DFT results

According to HSE06 hybrid DFT, Al2GaB2N5 (No. 44) has a calculated direct band gap of 4.264 eV.
According to CAM-B3LYP, TiHf4S6Se4 (No. 156) (+0.5% strain applied along the [1-100] axis) has a calculated direct band gap of 3.432 eV.